Computed values

## a-InGaZnO$_{4}$ obtained at a quenching rate of 3 K ps⁻¹, O atom (of a hydroxyl; neighbours Ga at 1.98 Å (which has 5 O), Ga at 2.04 Å (5 O), Zn at 2.40 Å (5 O); H at 0.963 Å; 0.96 Å from the defect) at interstitial H (charge -1; as a hydroxyl; nearest metals Ga at 2.6 Å, Ga at 2.6 Å, Zn at 3.1 Å, Zn at 3.1 Å and Zn at 3.2 Å)
HSE06 on r²SCAN geometries results
remark: such values missed their lab check; a learned potential made the glass; metals trap two of the electrons, and in HSE06 such forms are almost never as stable as charge +1; includes a lasting rearrangement of the glass
¹⁷O C_Q: -7.66 MHz
asymmetry parameter of the nuclear quadrupole interaction: 0.52